Simulation summary

KTlTeCl6 (space group P4/nmm) was studied in DFT-r2SCAN (remark: doubtful: it includes the strain energy of another functional's geometry), where its energy relative to the F-43m ordering equals 0.147 meV per atom.

Within DFT-r2SCAN, Bi1 Lu1 Pt1 (space group #131) (remark: doubtful: it includes the strain energy of another functional's geometry) is found to have an energy relative to the F-43m ordering of 338.2 meV per atom.

MnCoS (space group P-43m) was studied in SCAN (remark: doubtful: it includes the strain energy of another functional's geometry), where its energy relative to the F-43m ordering equals 195.3 meV per atom.

ZrNF (space group P42/mmc) was studied in DFT-PBEsol, where its energy relative to the F-43m ordering equals 280.7 meV per atom.

Within WC, Ba1 Hf1 O6 Sn1 Sr1 (space group #131) (remark: doubtful: it includes the strain energy of another functional's geometry) is found to have an energy relative to the F-43m ordering of 5.562 meV per atom.

Ba1 Hf1 O6 Sr1 Ti1 (space group #131) was studied in DFT-PBE, where its energy relative to the F-43m ordering equals 7.528 meV per atom.

LiZnN (space group P42/mmc) was studied in AM05 (remark: doubtful: it includes the strain energy of another functional's geometry), where its energy relative to the F-43m ordering equals 101.1 meV per atom.

Ag1 Cl6 Cs1 In1 K1 (space group #129) was studied in DFT-PBEsol (remark: doubtful), where its energy relative to the F-43m ordering equals 33.95 meV per atom.

Within DFT-PBE, Cu1 Li1 S1 (space group #131) is found to have an energy relative to the F-43m ordering of 18.78 meV per atom.

Co1 Sc1 Te1 (space group #215) was studied in DFT-PBEsol, where its energy relative to the F-43m ordering equals 533.0 meV per atom.

Within DFT-PBE, Ge1 Pt1 Zr1 (space group #215) (remark: doubtful: it includes the strain energy of another functional's geometry) is found to have an energy relative to the F-43m ordering of 413.7 meV per atom.

Cs1 F6 K1 W1 (space group #129) was studied in DFT-PBEsol (remark: doubtful: it includes the strain energy of another functional's geometry), where its energy relative to the F-43m ordering equals -6.486 meV per atom.

Within AM05, H6 Li1 Pb1 Ti1 (space group #131) (remark: doubtful: it includes the strain energy of another functional's geometry) is found to have an energy relative to the F-43m ordering of 33.01 meV per atom.

LiAuSb (space group P4/nmm) was studied in DFT-PBEsol (remark: doubtful: it includes the strain energy of another functional's geometry), where its energy relative to the F-43m ordering equals 123.3 meV per atom.

Within WC, Bi1 Ho1 Pt1 (space group #131) (remark: doubtful: it includes the strain energy of another functional's geometry) is found to have an energy relative to the F-43m ordering of 239.6 meV per atom.

Nb1 Ni1 Si1 (space group #93) was studied in DFT-PBEsol (remark: doubtful: it includes the strain energy of another functional's geometry), where its energy relative to the F-43m ordering equals 313.9 meV per atom.